Relaxed structures from a DFT study of interstitial H near the interface of orthorhombic HfO2(100) on amorphous Al2O3

They can include metastable forms and reference structures, such as a clean host or a free molecule. Learned potentials proposed many of the starting structures, and made any amorphous part.

A periodic cell (Al108HHf100O362, charge +1), relaxed in HSE06:
571
Lattice="11.312 11.2991 0 -11.2096 11.2991 0 0 0 24.4026" pbc="T T T"
O -4.114 15.247 0.03
O 7.147 15.25 0.032
O -7.649 8.152 0.108
O 3.613 8.152 0.108
O -3.79 8.692 0.124
O 7.477 8.686 0.118
O -6.767 10.738 0.09
O 4.497 10.737 0.09
O -5.02 12.885 0.088
O 6.241 12.889 0.089
O 1.387 3.4 0.164
O -2.669 6.104 0.162
O 1.438 14.702 0.154
O -6.525 15.774 0.231
O 4.736 15.776 0.236
O -2.618 17.401 0.155
O -1.212 10.054 0.369
O 10.048 10.05 0.369
O -0.167 6.465 0.528
O -9.441 10.956 0.525
O 1.824 10.959 0.526
O -2.239 13.484 0.497
O 9.022 13.488 0.503
O -0.117 17.762 0.526
Hf -4.851 11.052 0.926
Hf 6.409 11.059 0.927
Hf 4.137 6.366 1.045
Hf 4.189 17.669 1.049
Hf -2.426 4.243 1.132
Hf -9.303 12.954 1.117
Hf 1.961 12.961 1.112
Hf -2.373 15.538 1.126
Hf -0.198 8.334 1.208
Hf -0.145 19.63 1.207
Hf 1.07 5.067 1.408
Hf 1.124 16.366 1.406
Hf -3.733 7.199 1.497
Hf -8.011 9.696 1.454
Hf 3.251 9.698 1.454
Hf -1.36 11.923 1.54
Hf 9.901 11.923 1.542
Hf -5.682 14.324 1.451
Hf 5.58 14.328 1.455
Hf -3.682 18.495 1.492
O -7.441 13.104 1.821
O 3.823 13.102 1.818
O -3.108 10.91 1.97
O 8.152 10.908 1.968
O -0.658 4.042 2.082
O 1.544 8.56 2.068
O -0.601 15.331 2.069
O 1.595 19.858 2.067
O -5.351 6.165 2.227
O 5.911 6.16 2.222
O -1.827 7.908 2.405
O -1.775 19.206 2.408
O 0.438 1.15 2.483
O 2.807 5.629 2.507
O -6.166 10.178 2.453
O 5.095 10.181 2.457
O 0.494 12.448 2.479
O -3.907 14.704 2.539
O 7.354 14.709 2.546
O 2.858 16.931 2.515
O -7.398 7.969 2.716
O 3.864 7.968 2.719
O -5.157 12.505 2.681
O 6.107 12.509 2.682
O 1.633 3.386 2.765
O -2.914 5.653 2.781
O -0.699 10.232 2.835
O 1.694 14.686 2.757
O -2.86 16.948 2.77
O -0.652 21.534 2.836
O 0.409 6.362 3.123
O -4.159 8.513 3.116
O 7.1 8.514 3.112
O -8.595 10.882 3.132
O 2.67 10.88 3.136
O 0.459 17.66 3.12
O -1.821 13.057 3.216
O 9.436 13.058 3.22
O -6.32 15.228 3.217
O 4.941 15.228 3.223
Hf -2.469 9.621 3.679
Hf 8.789 9.626 3.677
Hf -6.865 11.928 3.7
Hf 4.396 11.938 3.699
Hf -0.083 14.18 3.747
Hf -0.144 2.884 3.759
Hf -4.675 5.112 3.841
Hf 2.122 7.398 3.761
Hf -4.617 16.401 3.83
Hf 2.174 18.699 3.766
Hf 3.073 4.061 4.09
Hf -1.4 6.337 4.066
Hf -5.937 8.615 4.077
Hf 5.325 8.625 4.072
Hf -10.44 10.853 4.092
Hf 0.824 10.851 4.087
Hf -3.666 13.121 4.055
Hf 7.593 13.136 4.061
Hf 3.125 15.372 4.098
Hf -1.352 17.65 4.057
O -3.549 11.06 4.629
O 7.708 11.065 4.629
O -8.024 13.304 4.629
O 3.231 13.309 4.624
O -1.227 15.613 4.649
O -1.279 4.312 4.671
O -5.817 6.579 4.7
O 5.462 6.584 4.693
O 0.969 8.817 4.654
O 1.008 20.115 4.65
O 0.168 1.292 5.115
O 2.433 5.812 5.102
O -2.056 8.082 5.075
O -6.569 10.36 5.104
O 4.69 10.367 5.113
O 0.226 12.588 5.11
O 2.47 17.117 5.117
O -2.02 19.386 5.073
O -4.279 14.822 5.159
O 6.976 14.834 5.17
O -5.417 12.59 5.348
O 5.843 12.6 5.342
O -3.14 17.11 5.346
O 1.321 3.539 5.388
O -3.185 5.811 5.361
O -7.706 8.093 5.356
O 3.561 8.094 5.361
O -0.914 10.333 5.405
O 10.342 10.337 5.407
O 1.367 14.843 5.374
O -0.168 6.55 5.819
O -4.66 8.823 5.809
O 6.592 8.831 5.811
O 2.093 11.048 5.84
O -9.171 11.053 5.836
O -2.391 13.318 5.816
O 8.858 13.326 5.827
O -6.873 15.579 5.83
O 4.376 15.586 5.841
O -0.136 17.849 5.815
Hf 4.222 6.33 6.342
Hf -2.463 15.361 6.348
Hf -2.541 4.071 6.392
Hf -0.286 8.598 6.371
Hf -4.763 10.853 6.367
Hf 6.501 10.87 6.357
Hf -9.257 13.081 6.381
Hf 1.999 13.091 6.375
Hf 4.27 17.642 6.384
Hf -0.241 19.899 6.374
Hf 0.976 5.121 6.714
Hf -3.518 7.389 6.702
Hf -8.002 9.656 6.726
Hf 3.253 9.662 6.722
Hf -1.254 11.908 6.706
Hf 10.001 11.914 6.707
Hf -5.734 14.15 6.719
Hf 5.534 14.167 6.724
Hf 1.023 16.425 6.706
Hf -3.477 18.692 6.692
O -0.718 3.972 7.308
O -5.2 6.233 7.25
O 6.058 6.209 7.268
O 1.552 8.538 7.288
O -2.964 10.775 7.307
O 8.29 10.78 7.303
O -7.438 13.015 7.307
O 3.821 13.003 7.288
O -0.656 15.244 7.281
O 1.584 19.846 7.289
O 0.472 1.119 7.719
O 2.754 5.653 7.679
O -1.746 7.921 7.747
O 0.531 12.412 7.716
O -3.94 14.689 7.722
O 7.3 14.705 7.745
O 2.791 16.949 7.699
O -1.715 19.229 7.745
O -6.208 10.168 7.778
O 5.058 10.172 7.798
O -2.737 16.925 7.925
O 1.622 3.376 8.035
O -2.829 5.642 7.968
O -7.361 7.92 7.97
O 3.936 7.888 8.005
O -0.623 10.15 7.997
O -5.076 12.44 8.01
O 6.18 12.448 8.003
O 1.674 14.675 8.021
O -0.586 21.459 7.998
O 7.155 8.48 8.449
O 0.45 17.559 8.443
O 0.41 6.255 8.461
O -4.088 8.472 8.454
O 2.714 10.749 8.499
O -8.556 10.758 8.494
O -1.816 13.038 8.477
O 9.436 13.056 8.48
O -6.289 15.274 8.485
O 4.953 15.255 8.482
Hf -4.474 16.333 8.927
Hf -0.183 2.847 9.021
Hf -4.651 5.132 8.986
H 4.698 6.372 9.025
Hf 2.109 7.362 8.979
Hf -2.415 9.66 9.044
Hf 8.836 9.675 9.043
Hf -6.819 11.861 9.027
Hf 4.424 11.916 9.017
Hf -0.128 14.148 9.015
Hf 2.182 18.658 8.979
Hf -1.407 6.354 9.342
Hf -10.423 10.765 9.283
Hf 0.841 10.772 9.286
Hf 3.148 15.305 9.346
Hf -1.34 17.666 9.336
Hf 3.113 3.956 9.356
Hf -5.88 8.534 9.386
Hf 5.375 8.692 9.37
Hf -3.607 13.084 9.409
Hf 7.631 13.134 9.402
O 5.325 6.45 9.755
O -5.907 6.495 9.817
O 0.957 8.763 9.92
O -8.007 13.239 9.942
O 3.235 13.266 9.924
O 0.985 20.056 9.905
O -1.199 4.337 10.02
O -3.564 11.085 9.968
O 7.677 11.104 9.952
O -1.19 15.635 9.972
O 2.529 5.729 10.19
O 2.49 17.023 10.223
O 0.203 1.196 10.28
O 0.255 12.494 10.274
O -4.182 14.841 10.304
O 7.048 14.877 10.328
O -1.989 8.083 10.397
O -1.953 19.387 10.393
O -3.223 5.854 10.518
O -6.53 10.297 10.484
O 4.721 10.351 10.485
O -3.209 17.154 10.479
O -7.745 8.031 10.628
O 3.57 8.032 10.63
O -0.977 10.382 10.597
O 10.271 10.387 10.594
O 1.323 3.471 10.705
O -5.483 12.622 10.695
O 5.776 12.649 10.689
O 1.348 14.77 10.691
O -4.531 8.84 11.007
O 6.716 8.859 10.98
O -0.182 6.581 11.176
O -9.167 10.876 11.176
O 2.099 10.889 11.179
O -2.352 13.303 11.156
O 8.891 13.31 11.157
O -6.862 15.517 11.233
O 4.388 15.524 11.214
O -0.151 17.879 11.169
Hf -9.343 12.847 11.503
Hf 1.913 12.865 11.497
Hf -2.689 4.134 11.632
Hf -0.249 8.706 11.63
Hf -2.616 15.427 11.619
Hf 4.135 17.559 11.602
Hf -0.198 20.01 11.624
Hf 4.018 6.239 11.658
Hf -4.774 10.8 11.689
Hf 6.492 10.828 11.686
Hf 0.729 4.989 11.903
Hf -3.423 7.378 11.946
Hf 0.845 16.328 11.887
Hf -3.378 18.682 11.921
Hf -7.885 9.502 12.092
Hf 3.363 9.505 12.088
Hf -1.241 11.896 12.158
Hf 10.016 11.902 12.15
Hf -5.912 14.003 12.215
Hf 5.353 14.029 12.207
O -5.381 6.778 12.334
O 5.858 6.794 12.265
O -0.815 15.383 12.634
O -0.896 4.066 12.678
O 2.299 5.887 12.704
O -2.867 10.624 12.676
O 8.386 10.625 12.666
O 3.441 13.256 12.735
O 2.411 17.192 12.709
O 1.494 8.492 12.761
O -7.825 13.243 12.753
O 1.539 19.792 12.759
O 0.392 1.619 12.905
O 0.446 12.919 12.905
O -4.127 14.664 12.927
O 7.136 14.662 12.948
O -2.93 16.976 13.042
O -2.975 5.672 13.076
O -1.62 8.046 13.1
O 5.178 9.746 13.134
O -0.198 10.296 13.084
O -1.575 19.347 13.087
O -0.153 21.599 13.077
O -6.074 9.773 13.154
O -5.122 12.21 13.188
O 6.124 12.208 13.187
O 3.786 7.641 13.397
O -7.461 7.682 13.392
Al 5.593 7.756 13.842
O -3.904 8.212 13.815
O 7.348 8.207 13.786
O -1.87 1.907 13.91
O 1.341 3.849 13.878
Al -5.658 7.749 13.875
O -8.413 10.4 13.873
O 2.853 10.391 13.877
O -1.818 13.229 13.891
Al -0.287 14.248 13.925
O 1.408 15.154 13.868
Al -0.342 2.925 13.956
Al 2.075 7.12 14.031
Al 8.633 9.462 14.043
Al 2.151 18.429 14.018
Al -2.625 9.468 14.057
O -6.823 15.061 14.118
O 4.451 15.061 14.114
Al 2.859 2.873 14.172
Al 1.183 9.876 14.175
Al 2.921 14.176 14.162
Al 1.232 21.175 14.169
Al -3.321 14.002 14.33
Al 7.95 14.002 14.347
O 0.298 6.328 14.444
O 0.363 17.632 14.418
Al -3.603 5.703 14.726
O 5.9 6.046 14.741
Al -1.129 7.325 14.716
Al -3.556 17.01 14.697
Al -1.067 18.624 14.697
O -5.354 6.045 14.783
Al -4.846 11.628 14.817
Al 6.413 11.632 14.815
Al -7.076 9.913 14.985
Al 4.186 9.908 14.989
Al 4.452 5.14 15.176
O -3.519 10.51 15.237
O 7.736 10.502 15.223
Al 4.506 16.432 15.181
O 2.736 5.781 15.323
O 1.562 8.388 15.266
O 2.797 17.085 15.325
O 1.62 19.686 15.261
O -3.184 4.109 15.407
Al 0.957 4.925 15.39
O 5.232 8.48 15.448
O -1.27 9.02 15.369
O -3.141 15.417 15.38
Al 1.016 16.234 15.375
O -1.217 20.315 15.355
O -6.029 8.486 15.464
O -4.255 13.112 15.471
O 7.004 13.11 15.477
O -8.929 13.418 15.548
O 2.359 13.412 15.538
O -0.493 3.818 15.589
O -10.506 10.941 15.603
O 0.761 10.943 15.607
O -0.442 15.137 15.562
O -2.379 6.575 15.713
O -2.324 17.871 15.687
O -6.231 11.288 15.779
O 5.03 11.283 15.776
O -8.054 9.914 16.501
O 3.209 9.909 16.502
Al -9.592 12.201 16.503
Al 1.686 12.204 16.494
Al -0.3 9.931 16.561
Al -1.873 15.261 16.633
Al -0.253 21.226 16.554
Al -1.92 3.943 16.665
O 4.418 4.864 16.926
Al 2.191 8.608 16.925
Al -3.098 10.261 16.932
Al 8.157 10.256 16.92
O 4.467 16.155 16.932
Al 2.243 19.909 16.921
Al -5.182 8.109 16.973
Al 6.077 8.106 16.96
O 1.152 5.218 17.203
Al -3.921 13.284 17.164
Al 7.335 13.281 17.171
O 1.202 16.519 17.193
O -2.233 2.297 17.299
O -3.448 8.59 17.298
O 7.811 8.584 17.28
O -2.176 13.611 17.268
O -4.647 6.428 17.411
O 9.751 10.839 17.411
O -1.501 10.853 17.419
O -4.595 17.724 17.39
Al 2.904 5.643 17.459
Al -6.949 10.968 17.467
Al 4.316 10.963 17.467
Al 2.954 16.943 17.453
Al -2.742 6.855 17.639
Al -2.692 18.153 17.622
O 3.087 7.362 17.738
O -3.963 11.593 17.724
O 7.286 11.584 17.714
O 0.499 12.673 17.738
O 3.134 18.661 17.739
O 0.429 1.356 17.753
O 0.71 9.15 17.786
O -8.439 11.958 17.836
O 2.829 11.954 17.835
O 0.759 20.447 17.781
O -5.944 9.391 17.892
O 5.321 9.387 17.886
O -4.803 14.502 17.898
O 6.456 14.5 17.909
Al -5.305 16.139 17.891
Al 5.952 16.138 17.898
O -2.297 5.061 17.974
O -2.253 16.361 17.956
O -0.983 7.148 18.232
Al -1.163 12.477 18.219
O -0.934 18.443 18.222
Al 10.079 12.447 18.261
Al 0.204 5.849 18.57
Al 0.254 17.145 18.562
O -6.189 11.571 19.002
O 5.072 11.563 19.006
Al 1.676 12.399 19.149
Al -9.588 12.402 19.153
O 3.094 5.345 19.277
Al 0.035 8.326 19.281
O 3.139 16.641 19.274
Al 0.082 19.623 19.273
Al -4.348 11.411 19.44
Al 6.917 11.413 19.432
O 1.209 6.997 19.456
O 1.253 18.292 19.456
Al -6.286 9.222 19.581
Al 4.983 9.226 19.579
O 1.662 2.859 19.717
O -3.317 6.792 19.709
Al 3.047 7.239 19.731
O 1.711 14.153 19.716
O -5.394 16.238 19.652
O 5.861 16.237 19.66
O -3.267 18.089 19.701
Al 3.092 18.535 19.728
O -1.105 2.144 19.778
O -0.454 4.755 19.776
O -6.297 7.48 19.843
O 4.97 7.483 19.841
O -8.063 9.19 19.813
O 3.205 9.193 19.812
O -1.063 13.426 19.76
O -0.41 16.042 19.759
Al -2.262 5.141 19.946
O 8.828 11.508 19.921
Al -2.215 16.437 19.934
O -10.741 11.155 19.958
O 0.52 11.153 19.951
O -2.464 11.492 19.967
O -1.48 8.882 20.125
O -1.433 20.181 20.117
Al 3.038 3.885 20.219
Al 3.089 15.181 20.216
O -3.191 3.711 20.304
Al -4.993 6.453 20.326
Al 6.271 6.453 20.323
O -4.853 9.981 20.336
O 6.421 9.983 20.334
O -4.439 12.925 20.349
O 6.836 12.921 20.349
O -6.786 14.13 20.298
O 4.475 14.125 20.296
O -3.137 15.002 20.295
Al 0.086 3.224 20.405
Al -6.797 12.382 20.428
Al 4.461 12.378 20.429
Al 0.128 14.511 20.392
Al -4.975 14.675 20.438
Al 6.286 14.673 20.439
O -8.479 11.869 20.502
O 2.78 11.868 20.501
Al -1.053 10.564 20.642
Al 10.214 10.557 20.642
Al -2.653 13.284 20.616
Al 8.616 13.298 20.618
Al -9.22 10.22 20.727
Al 2.042 10.219 20.727
O 0.814 8.923 20.956
O 0.857 20.224 20.953
Al -2.4 7.681 21.129
Al -2.348 18.978 21.123
O -1.989 5.987 21.563
O -1.935 17.282 21.552
O 3.02 7.164 21.781
O 3.066 18.463 21.782
O 2.511 4.292 21.915
O -6.231 11.608 21.947
O 5.031 11.606 21.945
O 2.563 15.587 21.913
O -3.55 8.697 22.035
O 7.712 8.695 22.031
O 0.218 2.768 22.109
O -4.882 6.25 22.063
Al -4.959 10.269 22.084
Al 6.303 10.268 22.084
O 0.264 14.06 22.098
O -4.827 17.548 22.059
O -5.03 14.816 22.255
O 6.229 14.815 22.258
O 0.464 6.339 22.432
Al 0.273 8.093 22.391
O -8.5 10.078 22.404
O 2.763 10.079 22.404
O -1.008 10.552 22.392
O 10.242 10.553 22.391
O -2.514 13.366 22.387
O 8.749 13.367 22.39
O 0.516 17.631 22.431
Al 0.327 19.385 22.388
O -5.992 8.876 22.534
O 5.271 8.876 22.53
Al 2.125 5.894 22.627
Al 2.177 17.188 22.628
Al -7.69 8.533 22.784
Al 3.573 8.534 22.784
Al 1.791 2.985 22.9
O -1.433 7.977 22.894
Al 1.837 14.28 22.891
O -1.381 19.272 22.885
Al -4.707 7.768 23.099
Al 6.557 7.766 23.095
Al -7.577 11.448 23.097
Al 3.685 11.447 23.098
Al -1.242 5.999 23.283
Al -3.976 13.788 23.345
Al 7.287 13.792 23.347
Al -1.192 17.294 23.275
Al -1.113 2.477 23.405
Al -2.448 9.565 23.385
Al 8.813 9.562 23.384
O 7.402 10.849 23.373
O -3.858 10.851 23.372
O -8.479 12.91 23.399
O 2.781 12.91 23.394
Al -1.064 13.772 23.4
Al -5.182 16.271 23.382
Al 6.077 16.272 23.384
O -1.255 4.227 23.773
O 0.82 8.916 23.815
Al 0.265 10.657 23.786
O -1.206 15.523 23.764
O 0.868 20.212 23.811
Al 0.313 21.953 23.786
O -0.141 1.107 24.21
O -0.086 12.408 24.208
O -5.363 6.669 24.319
O 5.898 6.668 24.315
O 2.427 5.822 24.351
O 2.48 17.122 24.353
